According to r2SCAN+D4, CICl4 (I4/mmm) has an average volume per atom of 35.1 Å3/atom.

According to r2SCAN+rVV10, calcium indium arsenide (CaIn2As2) (P63/mmc) has a maximum eigenvalue of the hole effective-mass tensor of 0.694 m₀, a VB1–VB2 splitting at the VBM of 0.95 eV, a mean effective mass m* of the heavier charge carrier of 0.13 m₀ and an e–h directional contrast of 4.7.